A (110) film of RuFe (about 8 Å thick, with Ni for the outermost Ru) was studied in DFT-PBE (remark: doubtful), where its density of states within about 0.2 eV of the Fermi level equals 1.193 states/eV per atom.
Within DFT-PBEsol, the rhombohedral TaHfCN (11-20) surface (R3m) (slab thickness = 6.3 Å) is found to have a density of states within about 0.2 eV of the Fermi level of 0.396 states/eV per atom.